Within r2SCAN with semicore states, a Zn atom (bonded to 4 O at 1.86 to 2.00 Å) in a-InGaZnO₄ (melt-quench model no. 2, without defects) (remark: such values missed their lab check; a learned potential made the glass) is found to have a quadrupole coupling C_Q of ⁶⁷Zn of -22.8 MHz.